formula  case  method  remark  result
Ir(100) with adsorbed CCF₃  -  optB88-vdW//rev-vdW-DF2  the same calculation in rev-vdW-DF2 missed its lab check  ΔEf (vs. CH₄(g), HF(g), H₂(g)) 2.58 eV
NH2NH adsorbed on Ru(10-15) precovered with 1.2 chd per nm²  1.69 nm² cell, chd: 1,3-cyclohexadiene  r2SCAN+rVV10//rev-vdW-DF2  the same calculation in rev-vdW-DF2 missed its lab check on clean surfaces  formation energy ΔEf with respect to gaseous NH₃ and H₂ 0.11 eV